First-principles data

Within PBEsol, YMn2GeC(100) [#63] (7.4 Å film) is found to have a net spin moment of 0.63 μB/atom.
Within LDA, LaH3O3 [#176] is found to have an E_f of -2.25 eV/atom. Experimentally, it has a formation enthalpy of -1415.5 kJ/mol.
A neutral Si-on-Hf antisite in HfSiO4 [I-4m2] (under +1% of biaxial strain in the (001) plane (on the ordered crystal's own axes), 24-atom cell) was studied in PBE0@PBE, where its computed maximum gap around the Fermi energy equals 6.990 eV and its computed E_gap (HOMO-LUMO) equals 6.990 eV. When undoped HfSiO4 (amorphous) is measured, the band gap is 6.0 eV.
A sheet of 2H-WSSe (4 layers) was studied in PBE+D3(BJ), where its average nearest-neighbor distance equals 2.453 Å, its vertical distance between the top and bottom atoms equals 21.99 Å and its average interlayer spacing equals 6.240 Å.
Within MACE-MPA-0+D3(BJ) (machine-learned potential), LuAl2GaO6 [Cm] is found to have a polycrystalline shear wave velocity of 3.465 km s⁻¹ and a Debye temperature derived from elastic moduli of 515.7 K.
Within PBE, the (010) surface of MgLa2TiO6 [P21/c] (11.3 Å film) is found to have an ionization energy of 5.68 eV.
A sheet of Cr2BrCl5 was studied in PBEsol (remark: doubtful), where its electron affinity equals 4.67 eV.
Within PET-MAD-S 1.6 (machine-learned potential), Sn2Ge4SeSTe4 [#6] is found to have a ΔE_mix vs. P3m1 SnGe2SeTe2 and P3m1 SnGe2STe2 of 0.064 meV/atom.